When the In-Sn-Bi compound In4Sn2Bi5 [C2/m, #12] is calculated with r2SCAN+rVV10, the ρλ product along the least favorable axis is 21.3 ×10⁻¹⁶ Ω m². When K3CeSb2O6 [P-3m1, #164] is calculated with r2SCAN+U, the magnetisation μ0M is 0.049 T. We ran r2SCAN on Ca3NiZn3 [C2/m] and found that its formation energy per atom is -0.2 eV/atom. When La2MgAl [P4/mmm] is calculated with r2SCAN, the formation energy per atom is -0.3 eV/atom. We ran r2SCAN+U+rVV10 on KCrBr2F [P4/mmm, #123] and found that its formation energy per atom is -1.9 eV/atom. We ran r2SCAN+rVV10 shifted to the HSE06 gap on Ca2PoI2 [P-3m1, #164] and found that its direct absorption onset at α = 1 μm⁻¹ is 3.63 eV, its computed energy difference ΔE (absorption onset minus band gap) is 0.60 eV, its direct absorption onset at α = 10 μm⁻¹ is 3.72 eV, its direct absorption coefficient at 589 nm is 0.00 per μm and its ideal solar cell efficiency η (thickness L = 0.5 μm, direct absorption) is 0.6 %. We ran r2SCAN on Pd5AuZn4 [P4/mmm] and found that its interband ε2 at 0.5 eV is 40, its interband ε2 at 0.75 eV is 17, its interband ε2 at 1 eV is 18, its interband ε2 at 1.25 eV is 22, its interband ε2 at 1.5 eV is 15 and its interband ε2 at 2 eV is 12. We ran HSE06 on C15H8OCl4 [P1] and found that its computed min. direct gap is 3.09 eV and its computed band gap including spin-orbit coupling is 2.99 eV. We ran r2SCAN on the Ag-Ga compound Ag3Ga2 [Pnma, #62] and found that its ρλ product along the least favorable axis is 19.9 ×10⁻¹⁶ Ω m². We ran r2SCAN on Ag5Sb3 [Cmmm] and found that its first-neighbor distance r(Ag–Sb) is 2.96 Å. We ran r2SCAN shifted to the HSE06 gap on barium dysprosium rhodium oxide (Ba3DyRhO6) [R-3c, #167] and found that its zero-frequency electronic refractive index is 2.10, its high-frequency dielectric constant is 4.41, its n(589 nm) is 2.16, its optical anisotropy Δn in the long-wavelength limit is 0.104, its birefringence Δn at 589 nm is 0.118 and its Abbe's number is 26. We ran r2SCAN on chromium cobalt boride (Cr2Co21B6) [Fm-3m, #225] and found that its DOS at EF is 0.93 per eV per atom. We ran r2SCAN on Ir2SnP [P21/c] and found that its average Bader volume of Ir is 18.6 Å3, its average Bader volume of Sn is 17.5 Å3 and its average Bader volume of P is 12.9 Å3. We ran r2SCAN on UHfN2 [R-3m] and found that its orbital-resolved DOS at EF for U 6d (eV⁻¹ per U atom) is 0.26, its orbital-resolved DOS at EF for U 5f (eV⁻¹ per U atom) is 0.70, its orbital-resolved DOS at EF for Hf 5d (eV⁻¹ per Hf atom) is 0.22 and its orbital-resolved DOS at EF for N 2p (eV⁻¹ per N atom) is 0.047. We ran r2SCAN on YPt4Au [F-43m] and found that its dNN(Pt–Pt) is 2.65 Å, its first-neighbor distance r(Pt–Au) is 3.12 Å and its first-neighbor distance r(Y–Pt) is 3.12 Å. We ran r2SCAN+rVV10 on barium nickel zirconium sulfide (Ba2NiZrS5) [Cmc21, #36] and found that its VB1–VB2 splitting in the spin channel of the VBM is 0.07 eV. When CaYV2O6 [P21] is calculated with r2SCAN+U, the formation energy per atom is -3.1 eV/atom. When the Sc-Mg-Zr compound Sc5Mg4Zr [P4/mmm, #123] is calculated with r2SCAN (remark: metallic, and in good metals electrons carry most of the heat), the ratio of bulk to shear moduli (K/G) is 2.07, the P-wave velocity VP is 5.53 km/s, the transverse sound velocity is 3.00 km/s, the mean sound velocity vm is 3.35 km/s, the Debye temperature θD is 348 K and the minimum lattice thermal conductivity is 0.78 W/m·K. We ran r2SCAN on the Li-Zr-Pt-Tl compound LiZrPtTl [F-43m, #216] and found that its average electron effective mass is 1.30 m_e. We ran r2SCAN on Li2USeS2 [C2/m] and found that its orbital-resolved DOS at EF for U 6d (eV⁻¹ per U atom) is 0.043, its orbital-resolved DOS at EF for U 5f (eV⁻¹ per U atom) is 0.54, its orbital-resolved DOS at EF for Se 4p (eV⁻¹ per Se atom) is 0.028 and its orbital-resolved DOS at EF for S 3p (eV⁻¹ per S atom) is 0.020. When the Zn-Bi compound ZnBi [P63/mmc, #194] is calculated with r2SCAN+rVV10, the plasma frequency ωp is 8.40 eV, the RMS Fermi velocity is 13.7 ×10⁵ m/s, the ρλ is 9.99 ×10⁻¹⁶ Ω m², the minimum plasma frequency is 7.16 eV, the maximum plasma energy ħω_p is 8.95 eV and the ρ0λ along the best axis is 9.13 ×10⁻¹⁶ Ω m². We ran r2SCAN+U on K2Co2PaO6 [P1] and found that its formation energy per atom is -2.2 eV/atom. When LaYO2Se [P21/m] is calculated with r2SCAN, the per-atom electron population of the occupied O(2p) states is 4.8, the occupied O 2p band center relative to the valence band maximum is -2.98 eV, the per-atom electron population of the occupied Se(4p) states is 4.8 and the occupied Se 4p band center relative to the valence band maximum is -1.28 eV. We ran HSE06 on AcON [C2/m, #12] and found that its max. abs. magnetic moment per N atom (within atomic spheres) is 0.28 Bohr magnetons.